La2NiZn (R3m) by r2SCAN+SOC => density of states within about 0.2 eV of the Fermi energy 1.091 states/eV per atom, average electron speed at the Fermi level 2.307 10⁵ m/s
Y2In (P63/mmc), +2.4% uniaxial strain along [1-100] by vdW-DF3-opt2 => density of states within about 0.2 eV of the Fermi energy 1.398 states/eV per atom
HfTiW (Imma) by r²SCAN => density of states within about 0.2 eV of the Fermi energy 1.606 states/eV per atom, intraband plasma frequency ωp (isotropic average) 3.403 eV, product of resistivity and electron mean free path, averaged over directions 10.51 10⁻¹⁶ Ω m²
TiPt5P (P4/mmm) by HISS => density of states within about 0.2 eV of the Fermi energy 0.402 states/eV per atom
CaMgAu2Al (I-4m2) by PBEsol => density of states within about 0.2 eV of the Fermi energy 0.487 states/eV per atom, VRH shear modulus G 17.43 GPa, Hill Young's modulus EH 48.47 GPa, second-order elastic constant C11 77.76 GPa, second-order elastic constant C12 65.98 GPa, second-order elastic constant C13 68.75 GPa
InAl3P3Bi (P3m1), 4.5 GPa by r2SCAN+D3(BJ) => density of states within about 0.2 eV of the Fermi energy 0.075 states/eV per atom
CdRhNiSn (F-43m) by rSCAN => density of states within about 0.2 eV of the Fermi energy 0.624 states/eV per atom, average electron speed at the Fermi level 5.489 10⁵ m/s
NbW3 (P4/mmm) by r2SCAN+rVV10 => density of states within about 0.2 eV of the Fermi energy 0.373 states/eV per atom, average electron speed at the Fermi level 8.042 10⁵ m/s
Co2Si (P-62m) by revTPSS => density of states within about 0.2 eV of the Fermi energy 0.594 states/eV per atom, spin polarization near the Fermi level -44.01 %, largest atomic spin magnetic moment 1.204 μ_B
WRh (Pmma) by MN15-L => density of states within about 0.2 eV of the Fermi energy 0.709 states/eV per atom, average electron speed at the Fermi level 5.467 10⁵ m/s
Pd5AgTe (P4/mmm) by optB88-vdW => density of states within about 0.2 eV of the Fermi energy 0.592 states/eV per atom
FeCo2Ga (Fm-3m), +2.4% biaxial strain in the (001) plane by optB86b-vdW => density of states within about 0.2 eV of the Fermi energy 0.312 states/eV per atom, average electron speed at the Fermi level 5.396 10⁵ m/s, spin polarization near the Fermi level 41.82 %, largest atomic spin magnetic moment 2.741 μ_B, energy difference ΔE with respect to the unstrained lattice 8.999 meV/atom, average in-plane stress (σxx + σyy)/2 (tensile > 0) 5.257 GPa
Zr4Nb3 (I4/mmm), lattice parameters set to Ta4Nb3 values by r²SCAN => density of states within about 0.2 eV of the Fermi energy 1.590 states/eV per atom
HfGe2 (Cmcm), uniaxial [001] strain of -2% by r2SCAN+SOC => density of states within about 0.2 eV of the Fermi energy 0.277 states/eV per atom
Sr2Au3Ge (R-3m) by r²SCAN => density of states within about 0.2 eV of the Fermi energy 0.378 states/eV per atom
Cu3Te2 (P4mm) by HSE06 => density of states within about 0.2 eV of the Fermi energy 0.311 states/eV per atom
RbCd5 (P6/mmm) by rev-vdW-DF2 => density of states within about 0.2 eV of the Fermi energy 0.436 states/eV per atom
AgCuIn2 (I4/mmm) by PBEsol => density of states within about 0.2 eV of the Fermi energy 0.336 states/eV per atom, average electron speed at the Fermi level 10.75 10⁵ m/s, second-order elastic constant C11 111.2 GPa, second-order elastic constant C12 58.26 GPa, second-order elastic constant C13 75.49 GPa, second-order elastic constant C33 105.6 GPa
VTaCSe2 (P3m1), (11-20) in-plane biaxial strain of +1.5%, no out-of-plane cell relaxation by r2SCAN+D3(BJ) => density of states within about 0.2 eV of the Fermi energy 0.230 states/eV per atom, energy difference ΔE with respect to the unstrained lattice 4.049 meV/atom, average in-plane stress (σxx + σyy)/2 (tensile > 0) 2.576 GPa
ZrGe (Cmcm), under biaxial strain of -3% in the (001) plane by LDA => density of states within about 0.2 eV of the Fermi energy 0.312 states/eV per atom, average electron speed at the Fermi level 4.444 10⁵ m/s, energy difference ΔE with respect to the unstrained lattice 26.73 meV/atom, average in-plane stress (σxx + σyy)/2 (tensile > 0) -8.104 GPa
Pd2AuAgSn (P3m1), on the lattice of Pd2AuInSn by LDA => density of states within about 0.2 eV of the Fermi energy 0.451 states/eV per atom
MnCr7 (I4/mmm) by LDA (remark: doubtful: the run may have ended in a false, metastable or unconverged electronic or spin state) => density of states within about 0.2 eV of the Fermi energy 1.204 states/eV per atom, largest atomic spin magnetic moment 0.000 μ_B
Mg6AlSn (P4/mmm) by r²SCAN => density of states within about 0.2 eV of the Fermi energy 0.400 states/eV per atom
Hf2InN (R-3m) by r2SCAN-L => density of states within about 0.2 eV of the Fermi energy 0.373 states/eV per atom, average electron speed at the Fermi level 4.606 10⁵ m/s
BaLaAgO4 (I4mm) by WC => density of states within about 0.2 eV of the Fermi energy 0.255 states/eV per atom
Mg2Pd2Zn (Immm) by HSE06 => density of states within about 0.2 eV of the Fermi energy 0.258 states/eV per atom, VRH shear modulus G 29.91 GPa, Hill Young's modulus EH 80.45 GPa, ν (Hill average) 0.345, polycrystalline longitudinal sound velocity 4.481 km s⁻¹, transverse acoustic velocity vT in polycrystalline form 2.182 km s⁻¹
GaB2NSb2 (P3m1) by TASK => density of states within about 0.2 eV of the Fermi energy 0.064 states/eV per atom
Ti4Al3 (P6/mmm) by PBEsol => density of states within about 0.2 eV of the Fermi energy 0.592 states/eV per atom, VRH shear modulus G 97.73 GPa, Hill Young's modulus EH 231.6 GPa, second-order elastic constant C11 265.8 GPa, second-order elastic constant C12 45.15 GPa, second-order elastic constant C13 61.21 GPa
Ta2Nb2AsP3 (Pmm2) by HSEsol => density of states within about 0.2 eV of the Fermi energy 0.085 states/eV per atom
RuMo5Al2 (P-4m2) by HSE06 => density of states within about 0.2 eV of the Fermi energy 0.402 states/eV per atom
MgNbGa2 (P4/mmm) by HSE06 => density of states within about 0.2 eV of the Fermi energy 0.345 states/eV per atom, average electron speed at the Fermi level 7.628 10⁵ m/s
Ba2CoGa (R3m), uniaxial [11-20] strain of -0.5% by r2SCAN+rVV10 => density of states within about 0.2 eV of the Fermi energy 1.183 states/eV per atom, energy difference ΔE with respect to the unstrained lattice 0.019 meV/atom, tension-positive uniaxial stress -0.059 GPa